DD-PBE0 on HSE06 geometries run on diamond cubic Si (Fd-3m), Au on Si's site next to interstitial H, charge 0, spin 1, about Cs symmetry, nucleus: Si with 4 Si at 2.36 Å, 5.97 Å from the atom with the most spin, mean of 2 alike (remark: the ground state is unsure; the isotropic part lacks core polarization) finished: ²⁹Si isotropic hyperfine coupling constant = -10.5 MHz, A_dip(²⁹Si) (A∥ = A_iso + 2A_dip) = -2.34 MHz